Computed values

1. Mg3Zn3S2Se2Te2 (space group C2): optB88-vdW (remark: doubtful: it includes the strain energy of another functional's geometry) energy of mixing from Mg3SSeTe and Zn3SSeTe in the Imm2 structure -16.21 meV/atom